compound & symmetry & theory & CBM effective mass [m_e] \\
\hline
tetragonal LiAgCl$_2$ & P4/mmm & PBE & 0.31 \\